DFT results

Within RPBE//rev-vdW-DF2, *CH3C(CH2)N + *O → *CH3C(CH)N + *OH on Mo(321) (remark: not checked against measurements) is found to have an energy change of the surface reaction, each species adsorbed on its own of -0.02 eV. CH3C(CH)(CH3)NH2* → CH3C(C)(CH3)NH2* + H* on Ru(0001) was studied in RPBE//rev-vdW-DF2 (remark: not checked against measurements), where its energy change of the surface reaction, each species adsorbed on its own equals -0.52 eV. Within rev-vdW-DF2, CH* → C* + H* on the Si-terminated (110) surface of Mo3Si (remark: not checked against measurements) is found to have an energy change of the surface reaction, each species adsorbed on its own of 1.02 eV. the reaction Ti(N(CH3)2)2(C2H5)Cl* → Ti(N(CH3)2)2Cl* + C2H5* on Al-terminated γ-TiAl(110) was studied in RPBE//rev-vdW-DF2 (remark: this method puts whole depositions too far uphill), where its energy change of the surface reaction, each species adsorbed on its own equals -0.56 eV.